Calculated properties

| formula | system | theory | remark | result |
|---|---|---|---|---|
| bare Ir(111) surface | band of the antisymmetric deformation of CH3 bonded to N (mixed with the umbrella of CH3 bonded to N; the higher in wavenumber of 2 such; 16 modes per cell) at the reacting site after the step Ti(NMe2)4 → Ti(NMe2)3* + NMe2*, supercell cross-section 1.0 nm² | r²SCAN+rVV10 | such values missed their lab check in r2SCAN+rVV10; the product may have lower forms | position of the band's lowest-lying mode in the harmonic approximation 1406 cm-1; highest harmonic normal-mode frequency within the band 1495 cm-1 |
| otherwise H-covered Si(001)-2×1 | band of the bend of SiH bonded to Ge and two Si (2 modes per cell) at the reacting site after the step Ge2H6(g) → Ge2H5* + H* (at the two atoms of one dimer (bare Si and bare Ge)), 2.4 nm² cell | r²SCAN+rVV10 | the product may have lower forms | position of the band's lowest-lying mode in the harmonic approximation 611 cm-1; highest harmonic normal-mode frequency within the band 626 cm-1 |
| bare m-HfO₂(1̄11) | band of the rock of CH3 bonded to Si (mixed with the antisymmetric Si-C stretch of CH3 bonded to Si; the 2nd highest in wavenumber of 3 such; 2 modes per cell) at the reacting site after the step SiMe3Cl → SiMe3* + Cl*, supercell cross-section 1.3 nm² | r²SCAN+rVV10 | such values missed their lab check in r2SCAN+rVV10; the product may have lower forms | position of the band's lowest-lying mode in the harmonic approximation 737 cm-1; highest harmonic normal-mode frequency within the band 767 cm-1 |
| amorphous SiO2 with 4.1 OH per nm² | band of the rock of CH3 bonded to N (mixed with the rock of CH3 bonded to C; the lower in wavenumber of 2 such; 3 modes per cell) at the reacting site before the step O-H* + (O)2Hf(NEtMe)2* → (O)3Hf(NEtMe)* + HNEtMe (earlier: Hf(NEtMe)4 binds at O-H and loses NEtMe as HNEtMe, then the grafted group loses NEtMe as HNEtMe to another O-H), 1.5 nm² cell | r²SCAN+rVV10 | such values missed their lab check in r2SCAN+rVV10; one small patch, and a learned potential made the glass | position of the band's lowest-lying mode in the harmonic approximation 1098 cm-1; highest harmonic normal-mode frequency within the band 1120 cm-1 |
| OH/4H-SiC(0001) (1 ML, Si on-top sites) | band of the Si-O stretch of OH bonded to Si (the lower in wavenumber of 2 such; 3 modes per cell) at the reacting site after the step O-H* + Hf(NMe2)4 → O-Hf(NMe2)3* + HNMe2, supercell cross-section 1.0 nm² | r²SCAN+rVV10 | an idealized termination; the product may have lower forms | position of the band's lowest-lying mode in the harmonic approximation 843 cm-1; highest harmonic normal-mode frequency within the band 871 cm-1 |
| bare amorphous InGaZnO4 | band of the rock of CH3 bonded to Ga (2 modes per cell) at the reacting site after the step AlMe2* → AlMe* + Me* (earlier: AlMe3 monomer dissociates at its bond to Me), 1.2 nm² cell | r²SCAN+rVV10 | such values missed their lab check in r2SCAN+rVV10; one small patch, and a learned potential made the glass; the product may have lower forms | position of the band's lowest-lying mode in the harmonic approximation 749 cm-1; highest harmonic normal-mode frequency within the band 775 cm-1 |
| germanium (100)-(2×1) surface with one SH group and one hydrogen atom per dimer and the groups lined up on one side of the row | band of the rock of CH3 bonded to N (mixed with the antisymmetric N-C stretch of CH3 bonded to N; the 3rd highest in wavenumber of 3 such; 6 modes per cell) at the reacting site after the step S-H* + Hf(NMe2)4 → S-Hf(NMe2)3* + HNMe2, supercell cross-section 1.3 nm² | r²SCAN+rVV10 | the product may have lower forms | position of the band's lowest-lying mode in the harmonic approximation 1077 cm-1; highest harmonic normal-mode frequency within the band 1098 cm-1 |
| β-Si₃N₄(101̄0) functionalized with NH₂ at 4.5/nm² and NH at 4.5/nm² | band of the symmetric N-C stretch of CH3 bonded to N (3 modes per cell) at the reacting site after the step N-H* + Hf(NMe2)4 → N-Hf(NMe2)3* + HNMe2, supercell cross-section 1.3 nm² | r²SCAN+rVV10 | such values missed their lab check in r2SCAN+rVV10; the product may have lower forms | position of the band's lowest-lying mode in the harmonic approximation 967 cm-1; highest harmonic normal-mode frequency within the band 987 cm-1; ω_harm for an E-field along the surface normal 977 cm-1; harmonic frequency for in-plane polarization 970 cm-1 |
| (101̄0) face of AlN whose topmost Al atoms each carry one OH and whose topmost N atoms each carry one H | band of the antisymmetric Hf-N stretch of N bonded to two C and Hf (mixed with the rock of CH3 bonded to N; skeletal bend at N bonded to two C and Hf; 2 modes per cell) at the reacting site after the step O-H* + Hf(NMe2)4 → O-Hf(NMe2)3* + HNMe2, supercell cross-section 0.9 nm² | r²SCAN+rVV10 | noisy force constants; the product may have lower forms | position of the band's lowest-lying mode in the harmonic approximation 524 cm-1; highest harmonic normal-mode frequency within the band 528 cm-1 |
| hydroxylated wurtzite ZnO(101̄0) surface with 3.0 terminal OH, 3.0 bridging OH and 3.0 adsorbed H₂O per nm² | band of the Zn-O stretch of OH2 bonded to Zn (mixed with the antisymmetric Zn-O stretch of OH bonded to three Zn; 4 modes per cell), supercell cross-section 1.3 nm² | r²SCAN+rVV10 | such values missed their lab check in r2SCAN+rVV10 | position of the band's lowest-lying mode in the harmonic approximation 388 cm-1; highest harmonic normal-mode frequency within the band 393 cm-1 |
| hydroxylated α-Al₂O₃(0001) surface with 15.3 bridging OH groups per nm² | band of the antisymmetric Mo-O stretch of O bonded to two Al and Mo (mixed with the skeletal bend at Al bonded to six O; 2 modes per cell) at the reacting site after the step O-H* + (O)2MoF4* → (O)3MoF3* + HF (earlier: MoF6 binds at O-H and loses F as HF, then the grafted group loses F as HF to another O-H), supercell cross-section 1.4 nm² | r²SCAN+rVV10 | such values missed their lab check in r2SCAN+rVV10; the product may have lower forms; less sure, as it couples to atoms that were held | position of the band's lowest-lying mode in the harmonic approximation 734 cm-1; highest harmonic normal-mode frequency within the band 743 cm-1; ω_harm for an E-field along the surface normal 734 cm-1; harmonic frequency for in-plane polarization 740 cm-1 |
| amorphous Si2N2O with 1.7 NH2, 3.4 OH and 3.4 NH per nm² | band of the Si-N stretch of NH2 bonded to Si (2 modes per cell), 1.2 nm² cell | r²SCAN+rVV10 | such values missed their lab check in r2SCAN+rVV10; one small patch, and a learned potential made the glass | position of the band's lowest-lying mode in the harmonic approximation 879 cm-1; highest harmonic normal-mode frequency within the band 909 cm-1; ω_harm for an E-field along the surface normal 904 cm-1; harmonic frequency for in-plane polarization 881 cm-1 |